the gas-phase ion-pair formation e⁻ + AsH(OMe) → As(OMe)⁺ + H⁻ + e⁻ was studied in B2GP-PLYP-D3(BJ)//ωB97X-D3(BJ) (remark: not checked against measurements), where its minimum energy thermochemically required for the reaction at 0 K equals 10.17 eV.
the I⁺ + Br + 2e⁻ channel of gas-phase IBr electron ionization was studied in PBE0-D3(BJ)//ωB97X-D3(BJ) (remark: not checked against measurements), where its minimum energy thermochemically required for the reaction at 0 K equals 12.16 eV.
the Cl⁻ + RhClBr⁺ ion-pair channel of gas-phase RhCl2Br under electron impact was studied in PBE0-D3(BJ)//ωB97X-D3(BJ) (remark: not checked against measurements; a ground state's spin is unsure), where its minimum energy thermochemically required for the reaction at 0 K equals 8.37 eV.
the gas-phase dissociative ionization e⁻ + APTES → CH3CH2OSi(OCH2CH3)CH2CH2CH2NH2 + OEt⁺ (rearranged) + 2 e⁻ (parent molecule: (3-aminopropyl)triethoxysilane) was studied in r2SCAN-D4//ωB97X-D3(BJ) (remark: not checked against measurements), where its minimum energy thermochemically required for the reaction at 0 K equals 11.19 eV.
the gas-phase ion-pair formation e⁻ + SiMe(OH)2 → Si(OH)2⁺ + CH3⁻ + e⁻ was studied in ωB97M-V//ωB97X-D3(BJ) (remark: not checked against measurements), where its minimum energy thermochemically required for the reaction at 0 K equals 10.65 eV.
Within r2SCAN-D4//ωB97X-D3(BJ), the polar dissociation of an isolated TaCl5(C2H4) molecule to TaCl5⁻ and C2H4⁺ by electron impact (remark: not checked against measurements) is found to have a minimum energy thermochemically required for the reaction at 0 K of 8.09 eV.
the EI fragmentation ScF + e⁻ → F⁺ + Sc + 2e⁻ in the gas phase was studied in PBE0-D3(BJ)//ωB97X-D3(BJ) (remark: not checked against measurements), where its minimum energy thermochemically required for the reaction at 0 K equals 23.58 eV.
the gas-phase ion-pair formation e⁻ + V(OiPr)3 → V(OiPr)2⁻ + OiPr⁺ (rearranged) + e⁻ was studied in B2GP-PLYP-D3(BJ)//ωB97X-D3(BJ) (remark: not checked against measurements; spin-contaminated), where its minimum energy thermochemically required for the reaction at 0 K equals 9.04 eV.
Within ωB97M-V//ωB97X-D3(BJ), the H⁻ + GaH2(C2H4)⁺ ion-pair channel of gas-phase GaH3(C2H4) under electron impact (remark: not checked against measurements) is found to have a minimum energy thermochemically required for the reaction at 0 K of 8.73 eV.
Within ωB97M-V//ωB97X-D3(BJ), e + NbF5 → F + NbF4+ + 2e (dissociative ionization, gas phase) (remark: not checked against measurements) is found to have a minimum energy thermochemically required for the reaction at 0 K of 13.48 eV.
Within CCSD(T)//ωB97X-D3(BJ), the I⁻ + Au channel in DEA to gaseous AuI (remark: not checked against measurements) is found to have a minimum energy thermochemically required for the reaction at 0 K of -0.63 eV.
the gas-phase dissociative ionization e⁻ + Ge(OH)(OiPr) → Ge(OH) + OiPr⁺ (rearranged) + 2 e⁻ was studied in r2SCAN-D4//ωB97X-D3(BJ) (remark: not checked against measurements), where its minimum energy thermochemically required for the reaction at 0 K equals 9.59 eV.